Simulation summary

SnAuMg₄ (No. 166), gallium atom occupying a magnesium lattice site (10-fold site), 1 in every 16 substituted
functional: r²SCAN
density of states within about 0.4 eV of the Fermi level: 0.354 states/eV per atom

Cu₁₁CaSi (No. 2), neutral copper vacancy (next to 10 Cu), 26-site supercell
functional: LDA
density of states within about 0.4 eV of the Fermi level: 0.321 states/eV per atom

TiTaNbMo6 (Fmm2), Zr substituting for Nb, 1 in 4
functional: N12
density of states within about 0.4 eV of the Fermi level: 0.774 states/eV per atom

Hf₂Al₂Ti₂C₅ (No. 166)
functional: vdW-DF
remark: doubtful: the average over energy may be far from the value at the Fermi level itself, and can even change the other way
density of states within about 0.4 eV of the Fermi level: 0.267 states/eV per atom